Computed values

| formula | symmetry | case | theory | remark | result | experimental value |
|---|---|---|---|---|---|---|
| Ga4S2SeTe | #156 | - | PET-OMAD-S+D3(BJ) (machine-learned potential) | without LO-TO splitting | highest optical phonon frequency at Γ 335 cm^-1 | - |
| MoSSe3W | #31 | +0.5% biaxial strain in the (010) plane | GFN1-xTB (tight binding) | - | harmonic average of the effective mass of holes over crystal directions 1.192 mₑ | - |
| In2ScAlN4 | Cm | on the lattice of In2GaAlN4 | DFT (PBE) | - | average nearest-neighbor distance 1.992 Å; mean distance between the scandium site and the 4 closest atoms 2.083 Å | - |
| Au2Ba3 | #148 | - | DFT (PBEsol) | - | volume per atom 35.9 Å3/atom | - |
| cubic barium titanate | #221 | - | DFT (PBE) | - | calculated Eg (direct) 1.885 eV | band gap = 3.41 eV (thermal gap from high-temperature equilibrium conductivity (above 600 C), conductivity minimum vs PO2) |
| Hg2SSe | #115 | - | r2SCAN+D3(BJ)-ATM | - | volume per atom 27.4 Å3/atom | - |
| Cr4HfN6Zr | #156 | - | DFT (PBEsol) | - | volume per atom 9.5 Å3/atom | - |
| iron carbide | #63 | at 6 GPa | DFT (PBEsol) | - | N(E) within ~0.2 eV of EF 0.884 states/eV per atom; spin polarization near the Fermi level -9.76 %; largest local magnetic moment (spin contribution) 1.841 Bohr magnetons | - |
| PbSSeSn | #160 | - | DFT (PBEsol) | - | calculated density 5.415 g cm⁻³; average nearest-neighbor distance 2.712 Å; unit-cell edge length a 3.886 Å; unit-cell edge length c 30.73 Å; mean distance between the tin site and the 4 closest atoms 2.881 Å | - |
| carbon dioxide | #180 | - | PBE+D3(BJ) | - | calculated VBM–CBM gap 6.19 eV | - |
| TiMoSe4 | Pmma | at 3 GPa | r2SCAN+rVV10 | - | N(E) within ~0.4 eV of EF 0.517 states/eV per atom | - |
| Ag3AuI4 | P3m1 | - | PET-OMAD-S+D3(BJ) (machine-learned potential) | without LO-TO splitting | highest optical phonon frequency at Γ 144 cm^-1 | - |